Computed values

Crystal, Symmetry, System, Theory, "Electron-phonon coupling λ in r2SCAN, with any correction for spin-orbit coupling"
Ca2LaRh, "Pnma, orthorhombic", spin-orbit: if heavy, linear response in r²SCAN, 0.31
VMo5B4, "P4/m, tetragonal", -, linear response in r²SCAN, 0.56
Ba2MgIn3, "Cm, monoclinic", -, linear response in r²SCAN, 0.38
Ca3RhGa3, "C2/m, monoclinic", -, linear response in r²SCAN, 0.47
Sr2CaRh, "Pnma, orthorhombic", spin-orbit: if heavy, linear response in r²SCAN, 0.15
Ni2InGe, "P21/m, monoclinic", -, linear response in r²SCAN, 0.33
LiZr3In4, I4/mmm, spin-orbit: if heavy, linear response in r²SCAN, 0.28
Sc5SiS4, "I4/m, tetragonal", -, linear response in r²SCAN, 0.36